crystal; theory; remark; shortest Ta_ads–Ta_surf distance [angstrom]; shortest adsorbate-to-substrate C–Ta bond distance [angstrom]; shortest adsorbate-to-substrate N–Ta bond distance [angstrom]; longest Ta-N bond length in the adsorbate [angstrom]; longest C-N bond length in the adsorbate [angstrom]
Ta(HN(CH3)2)(N(CH3)2)4N adsorbed on N-terminated ε-TaN(10-11); rev-vdW-DF2; some starts fell apart, so it may be short-lived; 3.38; 2.79; 2.05; 2.62; 1.48